First-principles data

crystal  system  theory  remark  shortest O-O bond distance [Å]  longest O–O bond length [Å]  height along the surface normal, measured from the adsorbate-free slab's topmost heavy atom [Å]
hydroxylated anatase TiO2(001), with 4.7 terminal OH per nm²  O atom (in C9H21O6Ti; bonded to 2 O) of the adsorbed product of the step O-Ti(OiPr)3* + O3 → O-Ti(OiPr)2(OCMe2-OOOH)* (earlier: Ti(OiPr)4 binds at O-H and loses OiPr as iPrOH), coverage 0.78 per nm²  r²SCAN+rVV10  the real surface's full reconstruction is left out; the product may have lower forms  1.38  1.52  3.0